First-principles data

PBE0-D3(BJ)/SMD//B3LYP-D4 run on the aqueous oxidation of the Si-H bond of Si(GeH3)3-H (a cluster model of SiGe) by H2O2 with F⁻, 3 further explicit waters, etchant at 1 mol/L, its parts already together, multistep oxidation (remark: this method missed its lab check) finished: Gibbs energy of activation at 25 °C taken as the largest increase from the reactants or any preceding minimum = 118.8 kJ/mol, per-bond log10 TST rate (rate in s⁻¹) for 1 M preassociated etchant at T = 25 °C = -8.0
LC-ωPBE-D3(BJ)/SMD//B3LYP-D4 run on the aqueous oxidation of the Si-H bond of SiH2(SiH3)-H (a cluster model of silicon) by H2O2 with HCl, 3 further explicit waters, etchant at 1 mol/L, its parts already together, one-step oxidation (remark: this method missed its lab check) finished: Gibbs energy of activation at 25 °C taken as the largest increase from the reactants or any preceding minimum = 166.5 kJ/mol, per-bond log10 TST rate (rate in s⁻¹) for 1 M preassociated etchant at T = 25 °C = -16.4